| crystal | system | theory | remark | result |
|---|---|---|---|---|
| loss of the CH$_{2}$C(CH)CH$_{2}$ ligand from Ru(CH$_{2}$C(CH)CH$_{2}$)* to the Ru(0001) surface, leaving Ru* | - | rev-vdW-DF2 | this method puts whole depositions too far uphill | reaction energy for separately adsorbed reactants and products 0.27 eV |
| (110) RuAl with 9.0 F nm⁻² on its terrace | etch step *AlF2 + *F → AlF3(g) (the Al is an adatom, and takes F from the terrace), 1.00 nm² surface cell | r2SCAN+rVV10 | not checked against measurements; its electronic state is in doubt; other bonds change too; r2SCAN+rVV10's magnetism here may be an artefact | reaction energy including product desorption 1.20 eV; ΔE$_{rxn}$ (to adsorbed products) -0.74 eV |
| the reaction CH3C(CH)O* + O* → CH3C(C)O* + OH* on Mo(110) | - | RPBE//rev-vdW-DF2 | not checked against measurements | reaction energy for separately adsorbed reactants and products 0.78 eV |
| reaction RhO(EtCp)* → RhO* + (EtCp)* on Rh(211) | - | r2SCAN+rVV10//rev-vdW-DF2 | this method puts whole depositions too far uphill; a bond is so stretched that an adsorbate may be little more than its pieces; the slab's lower magnetic state isn't used | reaction energy for separately adsorbed reactants and products -0.04 eV |
| amorphous SiO2 with 4.1 OH per nm² | reaction O-H* + PH2(tBu) → O-PH2* + isobutane (PH2(tBu) = (tert-butyl)phosphine), 1.45 nm² cell | rev-vdW-DF2//r2SCAN+rVV10 | not checked against measurements; one patch of a glass that a learned potential made; the slab has a lower form | overall reaction energy, separated reactants to separated products -0.38 eV |
| the reaction CH2CHCH2O* → CH2CHCH2* + O* on Cu(111) | - | RPBE//rev-vdW-DF2 | not checked against measurements | reaction energy for separately adsorbed reactants and products 0.27 eV |
| surface reaction SiClF_ads → SiCl_ads + F_ads on CoSi(100), Co/Si termination | - | optB88-vdW//rev-vdW-DF2 | not checked against measurements | reaction energy for separately adsorbed reactants and products 0.21 eV |
| reaction (Cp)* → CHCHCHCHCH* on Al-terminated θ-CuAl2(001) | - | optB88-vdW//rev-vdW-DF2 | not checked against measurements | reaction energy for separately adsorbed reactants and products -0.01 eV |
| the reaction CH3CHC* → CH2CHC* + H* on Si-terminated TiSi(210) (axes b < c < a) | - | RPBE//rev-vdW-DF2 | not checked against measurements | reaction energy for separately adsorbed reactants and products 0.29 eV |
| surface step CH$_{2}$CH(O)CHC* + O* → CHCH(O)CHC* + OH* on the (111) face of iridium | - | rev-vdW-DF2 | not checked against measurements | reaction energy for separately adsorbed reactants and products 0.63 eV |
| clean tungsten (110) surface | reaction MoCl4* → MoCl3* + Cl* (further dissociation; following MoCl5 → MoCl4* + Cl*; the grafted Mo is bonded to four W of the surface), 1.13 nm² surface cell | r2SCAN+rVV10 | not checked against measurements; a structure isn't fully relaxed | reaction energy 0.07 eV |
| clean silicon (001) surface with a 2×1 reconstruction | reaction SnH4(g) → SnH3* + H* (dissociative adsorption) at neighbouring atoms of two dimers in one row (bare Si and bare Si), 2.36 nm² surface cell | r2SCAN+rVV10 | not checked against measurements; a state with two lone dangling bonds may have a lower, spin-polarized form | ΔE$_{rxn}$ from the separated reactants to the product -2.47 eV |
| elementary step Mo(HI)(NH)I$_{3}$* → Mo(NH)I$_{3}$* + HI* on the Mo/N termination of β-Mo$_{2}$N(001) | - | RPBE//rev-vdW-DF2 | this method puts whole depositions too far uphill; the program warned about an electronic state | reaction energy for separately adsorbed reactants and products -0.29 eV |
| SiI$_{3}$OH* → SiI$_{3}$* + OH* on Si-terminated tetragonal MoSi$_{2}$(112) | - | optB88-vdW//rev-vdW-DF2 | not checked against measurements | reaction energy for separately adsorbed reactants and products -1.30 eV |
| amorphous Si$_{3}$N$_{4}$ with 4.3 NH$_{2}$ and 4.3 NH per 100 Å² of surface | reaction N-H* + Ru(cymene)(chd) → N-Ru(chd)(cymene·H)* (Ru(cymene)(chd) = (1,3-cyclohexadiene)(p-cymene)ruthenium), 1.16 nm² supercell | r2SCAN+rVV10 | not checked against measurements; its edge-sharing tetrahedra may be unusually reactive; one patch of a glass that a learned potential made; the slab has a lower form | ΔE$_{rxn}$ (separated reactants → adsorbed products) 0.37 eV |
| Si(001)-2×1 surface with a single subsurface C atom beneath the reactive site, otherwise clean | reaction Cl* + H* → HCl(g) (recombinative desorption) at neighbouring atoms of two dimers in one row (Si-Cl and Si-H), 2.36 nm² surface cell | RPBE//r2SCAN+rVV10 | not checked against measurements; a bare dimer is flat rather than buckled in some state; a state with two lone dangling bonds may have a lower, spin-polarized form | ΔE$_{rxn}$ (separated products) 2.50 eV; reaction energy with products still adsorbed 2.55 eV; energy needed to release the adsorbed product into the gas phase -0.04 eV |